r2SCAN meta-GGA run on TiAgSn (P63/mmc) finished: d_NN(Ag–Sn) = 2.69 Å, smallest titanium–titanium separation d_min = 3.05 Å
r2SCAN+U run on CaMnSbO6 (P-31c) finished: magnitude of e²qQ/h at the Mn site = 4.81 MHz, highest ν_NQR(Mn) = 1.44 MHz, zz component of the Sb electric-field-gradient tensor in its principal axis system = 5.25 ×10²¹ V/m², η_Q(Sb) = 0.00, magnitude of e²qQ/h at the Sb site = 69.0 MHz, highest ν_NQR(Sb) = 20.7 MHz
r2SCAN+rVV10 shifted to the HSE06 gap run on Ta3TeBr7 (Cm) finished: calculated optical absorption onset relative to E_g = 0.02 eV, photon energy at which the direct absorption coefficient reaches 10 μm⁻¹ = 1.58 eV, direct absorption coefficient at 589 nm = 0.00 per μm, maximum theoretical PV efficiency for a 0.5-micrometer-thick absorber (direct absorption only) = 22.9 %
r2SCAN meta-GGA run on Sc3NbCo8 (R3m) finished: logarithmic derivative of the magnetic moment with respect to volume = 1.71, bulk modulus of elasticity = 152 GPa
HSE06 hybrid DFT run on Ag2HgSnSe3S (Cm) finished: calculated E_g = 0.6 eV
r2SCAN meta-GGA run on LiBa5Nb4O15 (R-3m) finished: d_NN(Nb–O) = 1.88 Å, d_NN(Li–O) = 2.19 Å, d_NN(Ba–O) = 2.76 Å
r2SCAN shifted to the HSE06 gap + spin-orbit coupling run on KTl3Br4 (Cmmm) finished: long-wavelength refractive index = 2.09, clamped-ion dielectric permittivity ε(∞) = 4.38, optical constant n at 589 nm = 2.22, birefringence Δn at long wavelengths = 0.006, Δn(589 nm) = 0.007, photon energy at which the direct absorption coefficient reaches 1 μm⁻¹ = 2.65 eV
r2SCAN+rVV10 run on HgSnSe (R3m), 119Sn Mössbauer spectrum finished: δ_IS (Sn, rel. to CaSnO3 or SnO2) = 3.01 mm/s, electric quadrupole splitting at the tin nucleus = 1.18 mm/s, zz component of the Sn electric-field-gradient tensor in its principal axis system = -14.3 ×10²¹ V/m², η_Q(Sn) = 0.00
r2SCAN meta-GGA run on ZrAu6Al2 (P-3m1) finished: average Bader charge of Zr = 1.73 e, average Bader charge of Au = -0.86 e, average Bader charge of Al = 1.72 e
HSE06 hybrid DFT run on Bi2Cu(SeO3)4 (P21/c) finished: calculated minimum vertical gap between the valence and conduction bands = 3.97 eV, calculated E_g (with SOC) = 3.80 eV
r2SCAN meta-GGA run on SrMgIn2 (Cmcm) finished: spectral width of the hyperbolic regime = 0.00 eV, avg. Im ε_inter for λ from 800 to 2500 nm = 35
r2SCAN meta-GGA run on Y3Ag2Zn (P4/mmm) finished: N_4d(E_F) of Y in states/(eV·Y atom) = 0.86, N_4d(E_F) of Ag in states/(eV·Ag atom) = 0.049, N_3d(E_F) of Zn in states/(eV·Zn atom) = 0.017